Calculated properties

Calculations on the neutral O vacancy (VO) (next to 1 Mg and 1 Nb) in 1:2 ordered perovskite barium magnesium niobate (30-atom cell) with r²SCAN yield a mean outward shift of the defect site's first shell of neighbours of 0.153 Å and a largest shift of a host atom of 0.160 Å.

Calculations on the neutral Al vacancy (VAl) (3-fold site) in Al<sub>2</sub>CS (space group Cm) (under -1.6% of biaxial strain in the (11-20) plane (on the ordered crystal's own axes), 32-atom cell) with GGA-PBEsol yield a mean outward shift of the defect site's first shell of neighbours of 0.300 Å and a largest shift of a host atom of 0.306 Å.

With GGA-PBE, we obtain for the neutral Sb vacancy (VSb) in CaZn<sub>2</sub>Sb<sub>2</sub> (space group P-3m1) (30-atom cell) a mean outward shift of the defect site's first shell of neighbours of -0.402 Å and a largest shift of a host atom of 0.829 Å.

Calculations on the neutral Hf vacancy (VHf) (site 3 of 3) in Hf<sub>3</sub>ZrSe<sub>8</sub> (space group P2/m) (24-atom cell) with PBE+D3(BJ) yield a mean outward shift of the defect site's first shell of neighbours of -0.054 Å and a largest shift of a host atom of 0.106 Å.

Calculations on a neutral Sb vacancy in TiGeSb (space group P4/nmm) (24-atom cell) with GGA-PBEsol yield a mean outward shift of the defect site's first shell of neighbours of 0.004 Å and a largest shift of a host atom of 0.062 Å.

Calculations on the neutral S vacancy (VS) in HfTiSSe<sub>3</sub> (space group P3m1) (24-atom cell) with PBE+D3(BJ) yield a mean outward shift of the defect site's first shell of neighbours of 0.274 Å and a largest shift of a host atom of 0.282 Å.

Calculations on the neutral Sb vacancy (VSb) (site 2 of 2) in Al<sub>4</sub>PAsSb<sub>2</sub> (space group P1) (32-atom cell) with GGA-PBEsol yield a mean outward shift of the defect site's first shell of neighbours of -0.274 Å and a largest shift of a host atom of 0.893 Å.

With GGA-PBE, we obtain for neutral antisite Pt on the Rh sublattice (PtRh) in RhPt (space group P4/mmm) (32-atom cell) a mean outward shift of the defect site's first shell of neighbours of 0.017 Å and a largest shift of a host atom of 0.021 Å.

Calculations on the neutral Al vacancy (VAl) (site 1 of 3) in InAl<sub>3</sub>O<sub>6</sub> (space group R3) (40-atom cell) with GGA-PBEsol yield a mean outward shift of the defect site's first shell of neighbours of 0.200 Å and a largest shift of a host atom of 0.417 Å.

With GGA-PBEsol, we obtain for the neutral Si vacancy (VSi) in YLuSi<sub>2</sub>O<sub>7</sub> (space group C2) (33-atom cell) a mean outward shift of the defect site's first shell of neighbours of 0.177 Å and a largest shift of a host atom of 0.640 Å.

With r²SCAN, we obtain for the neutral Ga vacancy (VGa) in In<sub>2</sub>GaP<sub>3</sub> (space group P3m1) (24-atom cell) a mean outward shift of the defect site's first shell of neighbours of -0.054 Å and a largest shift of a host atom of 0.331 Å.

With GGA-PBEsol, we obtain for a neutral Y-on-Sc antisite (site 2 of 3) in YSc3InN5 (space group R3m) (30-atom cell) a mean outward shift of the defect site's first shell of neighbours of 0.071 Å and a largest shift of a host atom of 0.081 Å.